At the r2SCAN meta-GGA level, Mg3Pd2 (R-3) shows an average volume per atom of 18 Å³ per atom.

According to r2SCAN meta-GGA, Rb<sub>4</sub>PaNp<sub>3</sub>O<sub>12</sub> (#12) has a total magnetic moment per atom of 0.1 μB/atom.

At the r2SCAN meta-GGA level, VNiPd (#44) shows an intraband plasma frequency of 3.17 eV, a root mean square (RMS) electron velocity on the Fermi surface of 2.83 ×10⁵ m/s, a ρ<sub>0λ</sub> product of 15.0 ×10⁻¹⁶ Ω m², a minimum plasma frequency of 2.46 eV, a largest principal plasma frequency of 3.48 eV and a product of resistivity and electron mean free path along the most favourable axis of 11.6 ×10⁻¹⁶ Ω m².

According to r²SCAN+rVV10, C16H13NO2S (Cc) has a CBM effective mass of 3.60 m₀.